According to r2SCAN, a (110) slab of tetragonal GaCuY2 [P4/mmm, no. 123] (9.7 Å film) has a theoretical E_gap of 0.0 eV.
According to r2SCAN, Ir substituting for Ge in HfGeO4 [I41/a] (12.5% Ir) has a net μ_spin per cell of 1 μ_B and a highest spin moment of any atom of 0.519 μ_B.
According to MACE-MPA-0 (machine-learned potential), orthorhombic MoW2Ta [Imm2, no. 44] has an average volume per atom of 16 A^3/atom.
According to r2SCAN, the (110) surface of Zr2InAl [P4/mmm] (6.5 Å film) has a vacuum work function of 3.8 eV.
According to HSE03, hexagonal CrBaS3 [P6_3/mmc, no. 194] has an electronic density of states near the Fermi level (within about 0.4 eV) of 0.278 states/eV per atom, a spin polarization ratio near the Fermi energy of 59.48 % and a highest spin moment of any atom of 2.349 μ_B.
According to HSE06, a (11-20) slab of hexagonal Hf2S [P6_3/mmc, no. 194] (8.4 Å film) has a vacuum work function of 3.3 eV.
At the PBEsol level, a (110) slab of tetragonal Al2Co3Si [P4/mmm, no. 123] (3.9 Å film) shows a magnetic moment of 0.1 μ_B/atom.
At the PBEsol level, a neutral vacant Te site (next to 6 Y) in trigonal Y2CaTe3 [P-3m1, no. 164] (24-atom cell, from the pure elements) (remark: doubtful) shows an E_f of 3.6 eV.
At the HSE06 level, an Y-for-Ce substitution in tetragonal Fe2CeP2 [I4/mmm, no. 139] (1 in 5) (remark: doubtful: it includes the strain energy of another functional's geometry) shows an energy of substitution of 0.0 eV.
According to r2SCAN, a (0001) slab of hexagonal Cu3Si [P6_3/mmc, no. 194] (10.2 Å film) has a surface energy σ of 1.3 J m-2.
At the r2SCAN+SOC level, a Sb-for-Si substitution in ThSi2-type YSi2 (1 in 36) shows an electronic density of states near the Fermi level (within about 0.4 eV) of 0.387 states/eV per atom.
At the r2SCAN level, a (11-20) slab of trigonal TaSi2C3 [P3m1, no. 156] (8.5 Å film) shows a mean nearest-neighbor separation of 1.798 angstrom, a film thickness (nucleus to nucleus) of 7.358 angstrom and a minimum distance between any two atoms of 1.391 angstrom.
At the r2SCAN level, a neutral Pt vacancy (site 3 of 4) in Sc2TiPt9 [P4/mmm] (24-atom cell, from the pure elements) shows an E_f of 2.3 eV.
At the PBEsol level, a Zn-for-Ga substitution in rhombohedral Al2GaPt4Y [R-3m, no. 166] (1 in 4) shows an energy of substitution of 0.2 eV.
According to PBEsol, V4Co5Pd [Cm] has a magnetic moment of 0.0 μ_B/atom.
At the LDA level, a neutral vacant Sn site in tetragonal SnNi2Zr2 [P4_2/mnm, no. 136] (40-atom cell) shows an electronic density of states near the Fermi level (within about 0.4 eV) of 0.669 states/eV per atom.
At the r2SCAN level, a (100) slab of Sc2Te (about 8 Å thick, with Hf for the outermost Sc) shows a vacuum work function of 3.8 eV.
At the HSE06 level, a P-for-O substitution (4-fold site) in orthorhombic ZnCa2O3 [Cmc2_1, no. 36] (1 in 24) (remark: doubtful) shows a theoretical largest gap near EF of 1.332 eV.
According to PBEsol, hexagonal Al3PtNb2 [P6_3/mmc, no. 194] has an electronic density of states near the Fermi level (within about 0.4 eV) of 0.422 states/eV per atom, a polycrystalline shear modulus in the Voigt-Reuss-Hill approximation of 108.5 GPa, an isotropic Young's modulus in the Voigt–Reuss–Hill (VRH) scheme of 270.8 GPa, an elastic stiffness coefficient c11 of 315.3 GPa, an elastic stiffness coefficient c12 of 85.14 GPa and an elastic stiffness coefficient c13 of 118.3 GPa.
According to HSE03+SOC, a (100) slab of tetragonal AlPt2Mg [I4/mmm, no. 139] (6.1 Å film) (remark: doubtful: it includes the strain energy of another functional's geometry) has a surface energy σ of 1.6 J m-2.
At the PBEsol+U level, a Co-for-Mg substitution in wurtzite MgTe [P6_3mc, no. 186] (1 in 24) shows a net μ_spin per cell of 2.996 μ_B and a highest spin moment of any atom of 2.563 μ_B.
At the PET-OMat-S (machine-learned potential) level, an As-for-S substitution in hexagonal YbCsS2 [P6_3/mmc, no. 194] (1 in 16) shows an energy of substitution of 3.0 eV.
According to MACE-MPA-0 (machine-learned potential), a (001) slab of monoclinic PrLiO2 [P2_1/c, no. 14] (5.5 Å film) has a surface energy σ of 0.8 J m-2.
According to PBEsol, orthorhombic ordered Cd0.25Mg0.75S0.75Se0.25 [Amm2, no. 38] has an average volume per atom of 24 A^3/atom.
At the PBEsol level, the (100) surface of CoCu3Al5 [I-4m2] (8.0 Å film) shows a mean nearest-neighbor separation of 2.424 angstrom, a film thickness (nucleus to nucleus) of 6.511 angstrom and a minimum distance between any two atoms of 2.393 angstrom.
According to N12, neutral Ru on the Y site in tetragonal RuYPO [P4/nmm, no. 129] (32-atom cell, from the pure elements) (remark: doubtful: it includes the strain energy of another functional's geometry) has an E_f of 8.4 eV.
At the PBEsol level, hexagonal Gd2O3 [P-3m1, no. 164] shows a length of lattice vector a of 3.705 angstrom, a lattice parameter c of 5.834 angstrom, a ρ of 8.677 g cm⁻³, a mean nearest-neighbor separation of 2.299 angstrom and a minimum distance between any two atoms of 2.229 angstrom. Experiment gives Gd2O3 (cubic D5_3, Ia-3) a density of 7.407 g/cm³.
At the WC level, tetragonal Cu2RhTi [I4/mmm, no. 139] shows a formation energy per atom of -0.4 eV/atom.
At the r2SCAN level, monoclinic Ni3Co4Fe [Pm, no. 6] shows a length of lattice vector a of 4.272 angstrom, a unit cell dimension b of 2.481 angstrom, a lattice parameter c of 8.267 angstrom, a ρ of 9.001 g cm⁻³, a mean nearest-neighbor separation of 2.453 angstrom and a mean separation ⟨d⟩ between nickel and its 12 closest neighbors of 2.481 angstrom.
At the HSE06 level, a (100) slab of tetragonal Al4Ni3Ti [I4/mmm, no. 139] (7.7 Å film) shows a vacuum work function of 4.4 eV.
According to PBEsol, the (001) surface of HfAs [Cmcm] (4.4 Å film) has a vacuum work function of 4.2 eV.
At the r2SCAN level, hexagonal AlAuTi [P6_3/mmc, no. 194] shows a length of lattice vector a of 4.419 angstrom, a lattice parameter c of 5.754 angstrom, a ρ of 9.278 g cm⁻³, a mean nearest-neighbor separation of 2.660 angstrom and a minimum distance between any two atoms of 2.551 angstrom. In experiments on it, a = 4.407, c = 5.829 Å (InNi2 type, annealed at 500 C, quenched, X-ray powder diffraction).